{"compound": "near-interface N_O plus H in an a-Al2O3/a-InGaZnO4 stack", "system": "2.7 Å into the amorphous InGaZnO4 from interface 2", "method": "r²SCAN", "remark": "one site in one model; one charge is only metastable; the glass itself may hold the carrier; includes a wider rearrangement of the stack; an unsure charge correction; its depth differs with its charge; the same calculation in HSE06 missed its lab check", "transition level above valence band of amorphous InGaZnO4 (+2/+1) [eV]": 2.00}
{"compound": "oxygen-vacancy–hydrogen complex near the interface of an amorphous SiO2 film on amorphous InGaZnO4", "system": "2.2 Å into the amorphous InGaZnO4 from interface 1", "method": "r²SCAN", "remark": "one site in one model; one charge is only metastable; the passivant doesn't stay bonded at the defect; includes a wider rearrangement of the stack; its depth differs with its charge; the same calculation in HSE06 missed its lab check", "transition level above valence band of amorphous InGaZnO4 (+3/+2) [eV]": 2.77}
{"compound": "interstitial H atom in the vicinity of the a-HfO2/a-InGaZnO4 interface", "system": "0.3 Å into the amorphous HfO2 from interface 1, bonded to 1 O at charge +1, bonded to 1 In + 1 Zn at charge -1", "method": "HSE06", "remark": "one site in one model; a metastable level; its depth differs with its charge; this method missed its lab check", "transition level above valence band of amorphous InGaZnO4 (0/-1) [eV]": 1.07, "transition level below conduction band of amorphous InGaZnO4 (0/-1) [eV]": 1.56, "transition level above valence band of amorphous HfO2 (0/-1) [eV]": 0.80, "transition level below conduction band of amorphous HfO2 (0/-1) [eV]": 4.76}